1. orthorhombic carbon disulphide [#60], pressurized to 1 GPa: rVV10 calculated smallest direct gap 2.468 eV
2. tetragonal copper tantalum selenide [#121]: DFT-HSE06 calculated smallest direct gap 1.518 eV
3. rhombohedral IrKS2 [#166]: GW (G0W0 from HSE06) calculated smallest direct gap 2.624 eV
4. tetragonal ILa2O4Yb [#123], (001) biaxial strain, ε = +3%: DFT-HSE06 (remark: 4f levels left out) calculated smallest direct gap 3.928 eV, ΔE vs. the undeformed cell 20.88 meV/atom, mean in-plane stress σ∥ (positive = tensile) 5.605 GPa
5. orthorhombic La4O8Pt [#65], pressurized to 6 GPa: M06-HF calculated smallest direct gap 10.12 eV
6. Na3Ag3As2 [R-3m], +3.6% uniaxial strain along [1-100]: B1WC calculated smallest direct gap 1.284 eV
7. orthorhombic HgTe3Zn2 [#44]: MN15 calculated smallest direct gap 2.242 eV
8. HgTl2PbBr4 [C2/m], -1.5% biaxial strain in the (100) plane: MVS calculated smallest direct gap 2.378 eV
9. monoclinic AgCa2S4Sc [#10], +2.4% [100] uniaxial strain: DFT-HSE06 calculated smallest direct gap 2.064 eV, harmonic mean of the directional hole effective masses 0.576 m0, ΔE vs. the undeformed cell 3.537 meV/atom, uniaxial stress (tension positive) 2.320 GPa
10. rhombohedral BeTe7Zn6 [#146]: DFT-HSE06 calculated smallest direct gap 2.447 eV, harmonic mean of the directional hole effective masses 0.249 m0
11. monoclinic BrPdS [#12]: HSE12 calculated smallest direct gap 2.121 eV
12. monoclinic KLiO4Zn3 [#8], (001) biaxial strain, ε = +1.5%: TPSS calculated smallest direct gap 1.745 eV
13. HfZrSi4C6 [Cm], +1% biaxial strain in the (001) plane: GW (G0W0 from r²SCAN) calculated smallest direct gap 0.996 eV
14. cubic Ba2IrNbO6 [#225]: LDA (VWN) calculated smallest direct gap 1.275 eV
15. monoclinic Br4K2Pb [#12]: PBE0 calculated smallest direct gap 4.574 eV
16. tetragonal Ag5F4I [#87], under biaxial strain of +2.25% in the (001) plane, other dimensions fixed: DFT-HSE06 calculated smallest direct gap 2.293 eV, ΔE vs. the undeformed cell 6.001 meV/atom, mean in-plane stress σ∥ (positive = tensile) 2.501 GPa